First-principles data

HSE06 on r2SCAN geometries gives an O atom (bonded to 2 Ga and 1 Zn at 1.84 to 1.92 Å) in low-density a-InGaZnO$_4$ (ρ = 5.24 g/cm³) (undefected host, quenched structure no. 4) (remark: such values missed their lab check; a learned potential made the glass) a nuclear quadrupole coupling constant C_Q of ¹⁷O of 5.51 MHz.